[ωB97X-D3(BJ)] gaseous Sn(iPr)⁺, singlet, cation of: isopropyltin: ZPE correction = 2.501 eV
[LAK ΔSCF on r²SCAN geometries] orthorhombic Hf₀.₅Zr₀.₅O₂ film between (001)-oriented tungsten electrodes, with 6.0 extra oxygen atoms per square nanometer, Hf atom (bonded to 7 O at 2.04 to 2.40 Å; 3.0 Å into the orthorhombic Hf0.5Zr0.5O2 from the electrode's outer plane that the polarization points away from) in a stack (remark: atoms' shifts narrowly missed their lab check; one small model of the interface; the stack has a lower, rebuilt form; the oxide's binding energies are probably too high): Hf 4f XPS binding energy difference (solid vs. Fermi level minus gas-phase HfF₄ vs. vacuum level) = -8.55 eV
[RPA+rSE@PBEsol//r²SCAN+rVV10] MeOH adsorbed on α-quartz SiO2(0001) with 9.7 geminal silanols per nm², coverage 0.70 per nm², intact (remark: the same calculation in CCSD(T)-corrected RPA+rSE missed its lab check): electronic adsorption energy ΔE_ads, exothermic negative = -0.59 eV
[DFT-HSE06] 4H-SiC in P6₃mc, no. 186, substitutional Cd impurity at the Si site, energetically preferred configuration in each charge state (remark: not checked against measurements): ΔE^f (q = 0, hydrostatic, ΔV/V_0 = -1.5%) = 225 meV, ΔE^f (q = 0, hydrostatic, ΔV/V_0 = +1.5%) = -221 meV, strain-induced shift in formation energy under -2% in-plane biaxial strain on (001), charge state q = 0 = 378 meV, strain-induced shift in formation energy under +2% in-plane biaxial strain on (001), charge state q = 0 = -413 meV, ΔE_form (-1% strain, uniaxial stress ∥ [100], q = 0, most stable orientation) = 73 meV, ΔE_form (+1% strain, uniaxial stress ∥ [100], q = 0, most stable orientation) = -84 meV
[harmonic transition-state theory on RPBE//rev-vdW-DF2] MoO_ads → Mo_ads + O_ads on the (321) surface of molybdenum: lg(k_fwd/s⁻¹) at 200 °C = 7.1, lg(k_fwd/s⁻¹) at 300 °C = 8.1, lg(k_fwd/s⁻¹) at 400 °C = 8.8, log10 k_b (s⁻¹ per site, unit coverages) at 300 °C = 9.8
[ωB97M-V//ωB97X-D3(BJ)] gas-phase dissociation ZnEt2(thf)⁻ (in loosely held pieces) → ZnEt(thf) + C2H5⁻, thf: tetrahydrofuran (remark: not checked against measurements; the ion is at best metastable; a dipole-bound anion wouldn't show in this basis): dissociation energy at 0 K = 2.63 eV
[HISS] amorphous InGaZnO₄ with one O atom replaced by F, O position, pre-defect bond distances (Å): 1.90 (Ga), 2.13 (Zn), 2.18 (In), 2.25 (In) (remark: a learned potential made the glass; not checked against measurements; one site in one model): reaction energy for filling the oxygen vacancy with ½F₂ (charge state 0 → +1, Fermi level at the CBM, negative if favorable) = -4.59 eV, reaction energy for filling the oxygen vacancy with ½F₂ (charge state +2 → +1, Fermi level at the CBM, negative if favorable) = -5.24 eV
[r²SCAN+rVV10] In-substituted wurtzite Al₀.₈₃Sc₀.₁₇N (8.33% cation-site substitution), stress-free, Al₃₆Sc₈In₄N₄₈ SQS supercell, one configuration: longitudinal bulk acoustic wave velocity along the c axis, open circuit = 9.20 km/s
[DFT-r2SCAN] β-Si₃N₄, complex formed by a substitutional C impurity at the Si site and a substitutional Mg impurity at the Si site, charge state 0: Bader charge of one N atom 0.8 Å from the defect center = -1.81 e, Bader charge of one N atom 2.0 Å from the defect center = -1.86 e, Bader charge of one N atom 2.4 Å from the defect center = -2.28 e, Bader charge of one Si atom 2.5 Å from the defect center = 3.08 e, Bader charge of one N atom 2.5 Å from the defect center = -1.51 e, Bader charge of one Si atom 2.6 Å from the defect center = 3.07 e
[RPBE//rev-vdW-DF2] atomic F adsorbate/Ru(0001) system (remark: the same calculation in rev-vdW-DF2 missed its lab check): adsorbate binding energy (negative = attractive) = -3.74 eV, reaction energy of formation from gaseous HF and gaseous H₂ = -0.06 eV
[transition-state theory on ωB97M-V//r²SCAN+rVV10] a-HfO₂ with an OH site density of 6.7 sites/nm², reaction O-H* + HfCp(NMe2)3 → O-Hf(C5H5)(NMe2)2* + HNMe2 (HfCp(NMe2)3 = (cyclopentadienyl)tris(dimethylamido)hafnium) at a full inhibitor layer of butylphosphonic acid (bound by BuPO3H2 + OH* → PC4H10O3* + H2O; 3.3 per nm²), less one molecule per cell,, surface cell area 1.19 nm², p = 10 Pa (remark: not checked against measurements; from a constrained structure, not a true saddle; one patch of a glass that a learned potential made; with estimated vibrations): log10(net TOF / s⁻¹) at 150 °C, without competing reactions = 4.1, log10(net TOF / s⁻¹) at 250 °C, without competing reactions = 4.0, log10(net TOF / s⁻¹) at 350 °C, without competing reactions = 2.8
[ωB97M-V/SMD//B3LYP-D4 with no outer waters] aqueous conversion of [Sc(C5H7O2)(H2O)5]²⁺ (capped trigonal prismatic, singlet, ligand bound by 2 carbonyl O) to [Sc(C5H7O2)(H2O)6]²⁺ (square antiprismatic, singlet, ligand bound by 2 carbonyl O), balanced by liquid water; ligand, in any protonation state: acetylacetonate (remark: not checked against measurements): standard Gibbs free energy change at 25 °C = 10.7 kJ/mol